Within HSE06, a 2D slab of Zr₂HfSeS₅ (remark: doubtful: it includes the strain energy of another functional's geometry) is found to have a mixing energy relative to isostructural Hf₃SeS₅ and Zr₃SeS₅ sheets of 0.411 meV atom⁻¹.